With r2SCAN, we obtain for an O vacancy (charge +1) in amorphous In-Ga-O with In:Ga = 1:2 (remark: not checked against measurements; a learned potential made the glass; such forms are almost never the stable ones; some sites may ionize in a larger cell) an rms width of the whole ESR spectrum from In, Ga and H hyperfine splittings (mean of 25 sites) of 174.5 mT, a σ of the entire EPR pattern (In, Ga and H hfs), min of 25 sites of 54.8 mT, a largest overall EPR linewidth (standard deviation) from In, Ga and H hyperfine interactions across 25 sites of 638.6 mT and a 1σ spread of ΔB_rms for the full ESR pattern from In, Ga and H hyperfine splittings (25 sites) of 146.2 mT. With HSE06 on r2SCAN geometries, we obtain for an O vacancy (charge +1; the missing O was bonded to 3 Ga; nearest metals Ga at 1.8 Å, Ga at 2.0 Å, Ga at 2.3 Å, Ga at 3.2 Å and Ga at 3.7 Å) in amorphous Ga-Zn-O with Ga:Zn = 5:1 (remark: not checked against measurements; a learned potential made the glass; this form is never the stable one in HSE06) an RMS field spread σB of the whole In, Ga and H EPR hyperfine pattern about its center of gravity of 96.0 mT, a root-mean-square width of the entire electron spin resonance spectrum arising from indium, gallium and hydrogen hyperfine interactions (neglecting the nucleus that broadens it most) of 10.6 mT and a spin participation ratio (as a fraction of a cell of about 170 atoms) of 0.029. Calculations on interstitial H (charge 0; as H on metal; nearest metals Zn at 1.7 Å, In at 2.1 Å, Zn at 2.4 Å, Zn at 2.9 Å and In at 3.0 Å) in amorphous In-Zn-O with In:Zn = 1:1 with r2SCAN (remark: not checked against measurements; a learned potential made the glass; the structure isn't a minimum in HSE06; this form is never the stable one in HSE06) yield an RMS field spread σB of the whole In, Ga and H EPR hyperfine pattern about its center of gravity of 25.8 mT, a root-mean-square width of the entire electron spin resonance spectrum arising from indium, gallium and hydrogen hyperfine interactions (neglecting the nucleus that broadens it most) of 14.7 mT and a spin participation ratio (as a fraction of a cell of about 160 atoms) of 0.051. Calculations on interstitial H (charge 0; with a neutral H atom or a hole on O) in amorphous Ga-Zn-O with Ga:Zn = 2:1 with HSE06 on r2SCAN geometries (remark: not checked against measurements; a learned potential made the glass; such forms are almost never the stable ones; some sites aren't minima in HSE06) yield an rms width of the whole ESR spectrum from In, Ga and H hyperfine splittings (mean of 4 sites) of 16.2 mT, a σ of the entire EPR pattern (In, Ga and H hfs), min of 4 sites of 9.4 mT, a largest overall EPR linewidth (standard deviation) from In, Ga and H hyperfine interactions across 4 sites of 18.7 mT and a 1σ spread of ΔB_rms for the full ESR pattern from In, Ga and H hyperfine splittings (4 sites) of 4.5 mT. Calculations on an O vacancy (charge +1; the missing O was bonded to 1 In, 1 Ga and 1 Zn; nearest metals Ga at 1.5 Å, Zn at 2.0 Å, In at 2.4 Å, Zn at 3.0 Å and In at 3.6 Å) in InGaZnO4 (amorphous, low density, 5.24 g/cm³) with LAK on r2SCAN geometries (remark: not checked against measurements; a learned potential made the glass; this form is never the stable one in HSE06) yield an RMS field spread σB of the whole In, Ga and H EPR hyperfine pattern about its center of gravity of 63.2 mT, a root-mean-square width of the entire electron spin resonance spectrum arising from indium, gallium and hydrogen hyperfine interactions (neglecting the nucleus that broadens it most) of 11.7 mT and a spin participation ratio (as a fraction of a cell of about 170 atoms) of 0.043. Calculations on interstitial H (charge 0; as H on metal; nearest metals Zn at 1.7 Å, Zn at 2.6 Å, Ga at 2.9 Å, Ga at 3.2 Å and Zn at 3.3 Å) in amorphous In-Ga-Zn oxide (In:Ga:Zn = 1:2:1) with LAK on r2SCAN geometries (remark: not checked against measurements; a learned potential made the glass; the structure isn't a minimum in HSE06; this form is never the stable one in HSE06) yield an RMS field spread σB of the whole In, Ga and H EPR hyperfine pattern about its center of gravity of 17.0 mT, a root-mean-square width of the entire electron spin resonance spectrum arising from indium, gallium and hydrogen hyperfine interactions (neglecting the nucleus that broadens it most) of 2.9 mT and a spin participation ratio (as a fraction of a cell of about 170 atoms) of 0.026. Calculations on an O vacancy (charge +1; the missing O was bonded to 1 In and 3 Zn; nearest metals Zn at 1.9 Å, Zn at 2.0 Å, Zn at 2.1 Å, In at 2.2 Å and Zn at 3.1 Å) in amorphous In-Zn oxide (In:Zn = 1:3) with r2SCAN (remark: not checked against measurements; a learned potential made the glass; it may ionize in a larger cell; this form is never the stable one in HSE06) yield an RMS field spread σB of the whole In, Ga and H EPR hyperfine pattern about its center of gravity of 31.1 mT, a root-mean-square width of the entire electron spin resonance spectrum arising from indium, gallium and hydrogen hyperfine interactions (neglecting the nucleus that broadens it most) of 4.2 mT and a spin participation ratio (as a fraction of a cell of about 150 atoms) of 0.091. Calculations on an O vacancy (charge +1; the missing O was bonded to 3 Ga; nearest metals Ga at 1.8 Å, Ga at 1.8 Å, Ga at 2.8 Å, Ga at 3.1 Å and Ga at 3.6 Å) in am-Ga2O3 with HSE06 on r2SCAN geometries (remark: not checked against measurements; a learned potential made the glass; this form is never the stable one in HSE06) yield an RMS field spread σB of the whole In, Ga and H EPR hyperfine pattern about its center of gravity of 81.3 mT, a root-mean-square width of the entire electron spin resonance spectrum arising from indium, gallium and hydrogen hyperfine interactions (neglecting the nucleus that broadens it most) of 34.3 mT and a spin participation ratio (as a fraction of a cell of about 180 atoms) of 0.034.